Computed values

Q: What does MACE-MPA-0 (machine-learned potential) give for C2N3Nb4Ta in P-6m2?
A: The minimum optical phonon frequency ω_min at the Γ point (imaginary modes negative) is 65.26 cm^-1.

Q: What does AM05 give for GeO4Zr in I-4m2 (P = 6 GPa)?
A: The minimum optical phonon frequency ω_min at the Γ point (imaginary modes negative) is 162.3 cm^-1.

Q: What does r2SCAN give for zinc-blende AlN (-2% uniaxial deformation along [001])?
A: The minimum optical phonon frequency ω_min at the Γ point (imaginary modes negative) is 659.7 cm^-1, the average high-frequency dielectric constant is 4.250, the directionally averaged long-wavelength refractive index is 2.062 and the extraordinary minus ordinary refractive index is 0.004.
As measured, unstrained AlN (wurtzite, P63mc) has a refractive index of 2.15 (300 K, infrared). As measured, unstrained AlN (zinc blende, F-43m) has an electronic permittivity of 4.2.

Q: What does PBE give for C4HfTa3 in Pm-3m ((111) biaxial strain, ε = +1%)?
A: The minimum optical phonon frequency ω_min at the Γ point (imaginary modes negative) is 140.3 cm^-1.

Q: What does MACE-MPA-0 (machine-learned potential) give for LiMoOS in R3m?
A: The minimum optical phonon frequency ω_min at the Γ point (imaginary modes negative) is -66.05 cm^-1.

Q: What does SCAN give for B1 NSc ((001) biaxial strain, ε = +4.5%)?
A: The minimum optical phonon frequency ω_min at the Γ point (imaginary modes negative) is 35.89 cm^-1.

Q: What does SevenNet-0 (machine-learned potential) give for InAuS in Cmme?
A: The minimum optical phonon frequency ω_min at the Γ point (imaginary modes negative) is -36.74 cm^-1.

Q: What does PBEsol give for tetragonal perovskite BaO3Ti ((100) biaxial strain, ε = +1.5%)?
A: The minimum optical phonon frequency ω_min at the Γ point (imaginary modes negative) is -191.0 cm^-1.

Q: What does MACE-MPA-0 (machine-learned potential) give for ScSb5O12 in R-3m?
A: The minimum optical phonon frequency ω_min at the Γ point (imaginary modes negative) is -169.2 cm^-1.

Q: What does PBE give for HfO6PbSnSr in Pmmm (P = 12 GPa)?
A: The minimum optical phonon frequency ω_min at the Γ point (imaginary modes negative) is -170.8 cm^-1.

Task: estimate the GFN1-xTB (tight binding) result for SnSi3 in P-4m2.
Answer: minimum optical phonon frequency ω_min at the Γ point (imaginary modes negative) 73.39 cm^-1

Q: What does r2SCAN give for Al2InSb3 in P3m1 (P = 4.5 GPa)?
A: The minimum optical phonon frequency ω_min at the Γ point (imaginary modes negative) is 32.40 cm^-1.